Calculations on a Zn atom (neighbours O at 1.97, 2.01, 2.04 and 2.09 Å; H at 1.81 Å; nearest metal Ga at 2.97 Å; 1.81 Å from the defect) at interstitial H (charge -1; as H on metal; nearest metals Zn at 1.8 Å, Zn at 2.0 Å, Ga at 2.0 Å, Ga at 2.8 Å and Zn at 3.1 Å) in amorphous InGaZnO4 (cooled at 3 K/ps) with HSE06 ΔSCF on r2SCAN geometries (remark: not checked against measurements; a learned potential made the glass; usually not the lowest form at this charge; without the cell's charged background, about 0.2 eV higher per unit of positive charge) yield a core-level Zn 2p binding-energy shift (relative to its element's mean in the defect-free film) of -0.60 eV.